Computed values

formula & symmetry & functional & mean spacing of the layers [Å] \\
\hline
S₃SeW₂ & Pm & PBE+D3(BJ) & 6.139 \\
Mo₃S₆Se₂Ti & Cm & PBE+D3(BJ) & 5.870 \\
BrCl₃Mg₂ & C2/m & PBE+D3(BJ) & 6.044 \\
PtSe₄Sn & C2/c & PBE+D3(BJ) & 5.438 \\
TiPtSe2Te2 & Cm & r²SCAN+D3(BJ) & 6.123 \\
Bi₃SbTe₆ & Cm & r²SCAN+D3(BJ) & 10.43 \\
MoS₄Ta & Cm & PBE+D3(BJ) & 5.880 \\
Mo₃S₄Se₂ & Cm & PBE+D3(BJ) & 6.130 \\
S₄Se₂Sn₃ & Cm & PBE+D3(BJ) & 5.884 \\
In₈SSe₅Te₂ & Pm & PBE+D3(BJ) & 8.431 \\
HfSSnTe₃ & Pm & PBE+D3(BJ) & 6.427 \\
ZrTiSe4 & P2/m & PBE+D3(BJ) & 5.930 \\
CrPSe4 & C2/m & rev-vdW-DF2 & 6.329 \\
In3GaSe3S & Pm & PBE+D3(BJ) & 8.168 \\
Hf₂S₆Ti & C2/m & r²SCAN+D3(BJ) & 5.803 \\
Mo2S3Se & C2/m & PBE+D3(BJ) & 6.140 \\